DFT results

At the r2SCAN, harmonic level, tetragonal ZnSnBi2 (I-42d) shows a r2SCAN frequency of the lowest optical mode at Γ (negative values denote imaginary frequencies) of 31 cm^-1, a r2SCAN wavenumber of the highest optical mode at Γ excluding the non-analytical term of 169 cm^-1, a lowest r2SCAN vibrational frequency among modes that double the unit cell (negative for an imaginary mode) of 26 cm^-1, a frequency of the most unstable phonon mode from r2SCAN (negative, or 0 if all modes are stable) of 0 cm^-1, a highest lattice vibrational frequency from the r2SCAN meta-GGA of 171 cm^-1 and a mean vibrational frequency from the r²SCAN functional of 102 cm^-1.
At the DFT-r2SCAN level, monoclinic AcSnSe3 (P2_1/c) shows a clamped-ion permittivity ε_∞ computed with the r2SCAN functional of 7.36.
According to r2SCAN+rVV10, antiperovskite Yb3SnO (Pm-3m) has a heat of formation of -1.84 eV per atom.
At the r2SCAN, against HSE06's band edges level, an interstitial magnesium atom in cubic lutetium gallium garnet (Ia-3d) shows an energy separation between the deepest defect level and the nearest band edge of 1.13 eV.
At the DFT-r2SCAN level, cubic LuHfRu2 (Fm-3m) shows a heat of formation of -0.68 eV per atom.
At the r2SCAN+rVV10 level, a (10-12) slab of hexagonal La5CuBi3 (P6_3/mcm) shows a surface energy per unit area of 0.94 J m⁻².
At the optB86b-vdW level, rhombohedral NbHTe2 (R3m) shows a magnetization M of 0.00 Bohr magnetons per atom.
At the DD-r2SCANH with spin-orbit coupling level, cubic dilithium tetrachlorozincate (Fd-3m) shows a DD-r²SCANH E_g(min. direct) − E_g(fundamental) of 0.00 eV.
According to r2SCAN+rVV10, against HSE06's band edges, an interstitial hydrogen atom in orthorhombic GaAl4Sb5 (Imm2) has an energy separation between the deepest defect level and the nearest band edge of 0.56 eV, a donor ionization energy of 1.04 eV, an E_A − E_V of 0.56 eV and a ΔE_form(H_i, q = +1) at the VBM of 1.37 eV.
At the DFT-PBEsol level, Ti10O13 (C2/m) shows a magnetization M of 0.00 Bohr magnetons per atom.
According to DFT-r2SCAN, tetragonal La4Mg (I4/mmm) has a magnetization M of 0.13 Bohr magnetons per atom.
At the r2SCAN+rVV10 level, a (201) slab of monoclinic Co2Ir (Cm) shows a surface energy per unit area of 2.85 J m⁻².
According to DFT-r2SCAN, the (001) surface of NaAcS2 (I41/amd) has a surface energy per unit area of 0.43 J m⁻².
According to r2SCAN+rVV10, a (10-1) slab of monoclinic InTe2Se (P2_1/m) has a vacuum work function of 5.44 eV.
According to r2SCAN+rVV10, orthorhombic LaVSb3 (Pbcm) (remark: another defect is cheaper) has a lowest energy change on exchanging the positions of two dissimilar atoms of 3.36 eV.
At the DD-r2SCANH with spin-orbit coupling level, monoclinic Li3ScI6 (C2) shows a calculated E_gap of 3.84 eV.